DFT results

Calculations on VOF3 (P21/c) with PBE+D3(BJ) yield a relative energy vs. the Pnc2 polymorph of -98.24 meV atom⁻¹.